Calculated properties

r²SCAN predicts that kesterite copper zinc germanium sulfide [I$\bar{4}$] has a lattice thermal conductivity along a at 300 K by the Boltzmann equation in r2SCAN of 8.29 W/(m K), a lattice thermal conductivity along b at 300 K by the Boltzmann equation in r2SCAN of 8.29 W/(m K), a lattice thermal conductivity along c at 300 K by the Boltzmann equation in r2SCAN of 8.15 W/(m K), a free path beyond which half of the heat is carried at 300 K by the Boltzmann equation in r2SCAN of 155.0 nm, a mean lattice thermal conductivity with one isotope of each element at 300 K by the Boltzmann equation in r2SCAN of 8.32 W/(m K) and a share of the heat-carrying phonons' scattering that is by four-phonon collisions at 300 K by the Boltzmann equation in r2SCAN of 13.0 %. r2SCAN, at 300 K with vibrations predicts that FeSi-type ruthenium monosilicide [P2$_{1}$3] has a volume at 300 K with vibrations by r2SCAN of 13.11 Å³ per atom. HSE06 gives AgGaMg$_{2}$Te$_{4}$ [I$\bar{4}$2m] a calculated least direct gap of 2.18 eV. HSE06 predicts that AgCuZnGeTe4 [I-4] has a net magnetic moment of 0.00 μB per atom. BSE on r2SCAN gives CuFSSr [P4/nmm] a linear dichroism of the S K edge of 0.18 Mb and a depth of the S K edge's first peak under the conduction band by the Bethe-Salpeter equation of -0.2 eV. r²SCAN gives SrAuO2 [C2/m] a formation energy of -1.69 eV per atom. r²SCAN predicts that NOTi$_{2}$ [P4/mmm] has a bulk modulus of 255 GPa. HSE06 gives InNaTe$_{2}$ [I4/mcm] a calculated least direct gap of 1.53 eV. r²SCAN predicts that the O$_{8}$SiSn$_{3}$ (001) surface [Immm] has an ionization potential of 7.52 eV. r²SCAN predicts that CaPd$_{4}$Si$_{3}$ [P4/mmm] has a net magnetic moment of 0.00 μB per atom. r²SCAN predicts that CrInO$_{6}$Te [P$\bar{3}$1c] has a bulk modulus of 176 GPa. G0W0 from r2SCAN gives CdTi [P4/nmm] a lifetime of electrons at 2 eV by G0W0 of 5.0 fs, an inelastic mean free path of electrons at 2 eV by G0W0 of 1.2 nm, an inelastic mean free path of electrons at 5 eV by G0W0 of 0.8 nm, a lifetime of holes at 2 eV by G0W0 of 3.5 fs and an inelastic mean free path of holes at 2 eV by G0W0 of 1.5 nm. r2SCAN+U with independent particles and r2SCAN+U's gap, where absorption reaches 1 per μm gives O$_{4}$SnV [Cmmm] (remark: by direct transitions alone, 0.14 eV above the indirect gap) a photon energy at which absorption reaches 1 per μm of 1.29 eV. r2SCAN+rVV10 predicts that AlCu$_{2}$InS$_{2}$Se$_{2}$ [P1] has a lattice thermal conductivity in its best direction at 300 K by the Boltzmann equation in r2SCAN of 5.57 W/(m K). r2SCAN+rVV10 predicts that the Bi$_{2}$MgPb$_{2}$ (001) surface [Cmc2$_{1}$] has a surface energy of 0.44 J/m². r²SCAN predicts that the Co$_{3}$Ga$_{2}$La (20$\bar{2}$1) surface [P6/mmm] has a surface energy of 1.38 J/m².